Simulation summary

Q: What does BEEF-vdW give for Ca2RhIn3 in P63/mmc?
A: The electronic DOS in a window of about ±0.4 eV centered on the Fermi energy is 0.518 states/eV per atom.

Task: estimate the HISS result for hexagonal La₂Pd₃Zn₆ in P6̄2m.
Answer: electronic DOS in a window of about ±0.4 eV centered on the Fermi energy 0.399 states/eV per atom

Task: estimate the HSE06 hybrid DFT result for a neutral Sn vacancy in Zr5Sn3Si in P63/mcm (36-atom cell).
Answer: electronic DOS in a window of about ±0.4 eV centered on the Fermi energy 0.514 states/eV per atom

Q: What does HISS give for tetragonal La₂Ir₄CuAs₃ in P4̄m2?
A: The electronic DOS in a window of about ±0.4 eV centered on the Fermi energy is 0.232 states/eV per atom.

Task: estimate the GGA-PBEsol result for a substitutional tungsten impurity at the platinum site in L10 CoPt (sublattice concentration 1/16).
Answer: electronic DOS in a window of about ±0.4 eV centered on the Fermi energy 1.184 states/eV per atom, degree of spin polarisation around EF -49.82 %, net spin magnetization integrated over the cell 31.03 μB and maximum spin magnetic moment on a single atom 1.800 μB

Q: What does r2SCAN meta-GGA give for Mn6GeSn in Pm-3?
A: The electronic DOS in a window of about ±0.4 eV centered on the Fermi energy is 0.567 states/eV per atom, the degree of spin polarisation around EF is -57.16 % and the maximum spin magnetic moment on a single atom is 3.785 μB.

Task: estimate the SOGGA result for a substitutional gold impurity at the nickel site in cubic ZrNi₄In in F4̄3m (sublattice concentration 1/16).
Answer: electronic DOS in a window of about ±0.4 eV centered on the Fermi energy 0.829 states/eV per atom

Task: estimate the GGA-PBEsol result for a substitutional germanium impurity at the silicon site in tetragonal NbNi₉Si₂ in P4/mmm (sublattice concentration 1/8).
Answer: electronic DOS in a window of about ±0.4 eV centered on the Fermi energy 0.521 states/eV per atom

Task: estimate the GGA-PBEsol result for Cu substituting for Mg in Mg2In9Sn in P4/mmm (1 in 4).
Answer: electronic DOS in a window of about ±0.4 eV centered on the Fermi energy 0.433 states/eV per atom

Task: estimate the r2SCAN meta-GGA result for Y substituting for Mn in AlB2-type MnB2 in P6/mmm (1 in 8).
Answer: electronic DOS in a window of about ±0.4 eV centered on the Fermi energy 0.229 states/eV per atom, degree of spin polarisation around EF -0.09 %, net spin magnetization integrated over the cell 2.379 μB and maximum spin magnetic moment on a single atom 3.452 μB

Task: estimate the MS0 result for a substitutional iridium impurity at the cobalt site in cubic MgTaRuCo in F4̄3m (sublattice concentration 1/8).
Answer: electronic DOS in a window of about ±0.4 eV centered on the Fermi energy 0.244 states/eV per atom

Q: What does GGA-PBEsol give for hexagonal Ti₃N in P6₃22 (remark: doubtful: the average over energy may be far from the value at the Fermi level itself, and can even change the other way)?
A: The electronic DOS in a window of about ±0.4 eV centered on the Fermi energy is 0.761 states/eV per atom.